{"compound": "Hf0.5Zr0.5O2:Sn (37.5 cat%) in the monoclinic P21/c phase", "system": "stress-free, one quasi-random Sn12Hf10Zr10O64 cell", "method": "r2SCAN+rVV10", "remark": "not checked against measurements; the monoclinic phase is strongly distorted", "Hill-averaged bulk modulus [GPa]": 168, "shear modulus (Voigt–Reuss–Hill average) [GPa]": 68}
{"compound": "aqueous oxidation of the Si-Si bond of SiF-Si at a corner of a ten-atom cage cut from silicon and capped with H, as on a (111) face (a cluster model of silicon) by HO2⁻", "system": "3 further explicit waters, etchant at 1 mol/L, multistep oxidation", "method": "LC-ωPBE-D3(BJ)/SMD//B3LYP-D4", "remark": "this method missed its lab check; the change with temperature is unreliable", "log10 of the pseudo-first-order Eyring rate constant per bond in s⁻¹ at 80 °C and 1 mol/L etchant": -0.8}
{"compound": "monoclinic HfO2", "space_group": "P21/c", "system": "Mo_i, net spin 1 μB at charge +3 and 2 μB at charge +2, in a metastable form at charge +2", "method": "DD-r2SCAN", "remark": "a lower electronic state was found; the host also self-traps holes; such values missed their lab check", "spectral width of the emission at T = 0 K (h⁺ capture, initial q = +2) [eV]": 0.43}
{"compound": "an adlayer of NH on Co/Si-terminated CoSi2(110)", "system": "1.21 nm² cell", "method": "RPBE//rev-vdW-DF2", "remark": "not checked against measurements; the surface itself rearranges; at best metastable in rev-vdW-DF2", "average formation energy per adsorbed species at 12.4 per square nanometre, relative to NH3 and H2 in the gas phase [eV]": 0.24}
{"compound": "aqueous [Cu(C2O4)(OH)(H2O)2]⁻", "system": "square pyramidal, doublet, ligand bound by 2 carboxyl O; ligand, in any protonation state: oxalate", "method": "B3LYP-D4/C-PCM with no outer waters", "shortest Cu–ligand bond distance among the carboxyl O donors [Å]": 1.975, "longest Cu–O(carboxyl) bond length [Å]": 2.016, "Cu–OH bond length [Å]": 1.895, "shortest Cu–OH2 bond length [Å]": 2.083, "Cu–H2O bond length (max) [Å]": 2.373}
{"compound": "SiBr2I2* → SiBr2I* + I* on the Si-terminated Mo3Si(110) surface", "method": "harmonic transition-state theory on r2SCAN+rVV10//rev-vdW-DF2", "remark": "the same calculation in rev-vdW-DF2 missed its lab check on barriers; the barrier may be too low, as DFT didn't follow the whole path; the saddle is mainly another motion than the bond's breaking", "log10 of the forward rate constant in s⁻¹ at 200 °C": 9.8, "log10 of the forward rate constant in s⁻¹ at 300 °C": 10.2, "log10 of the forward rate constant in s⁻¹ at 400 °C": 10.6, "log10 of the site-normalized backward rate constant in s⁻¹ at unit coverages, 300 °C": 5.7, "base-10 logarithm of the reactive sticking coefficient at 300 °C": 0.0}
{"compound": "the gas-phase dissociation RhOBr → RhO + Br", "method": "B2GP-PLYP-D3(BJ)//ωB97X-D3(BJ)", "remark": "not checked against measurements", "bond dissociation energy at 0 K [eV]": 2.84}
{"compound": "WSi2", "space_group": "I4/mmm", "system": "randomly placed Si vacancies, 12.2 per 100 lattice sites, or 18% of the Si sites, atoms at rest, averaged over directions", "method": "r2SCAN + Kubo-Greenwood on PBEsol geometries", "remark": "not checked against measurements; the host has few or slow carriers, so it may be off severalfold; a cell changed shape, which a film might not allow", "ρ_0 [micro-ohm cm]": 193, "residual resistivity per unit defect concentration [μΩ cm per % of sites]": 16}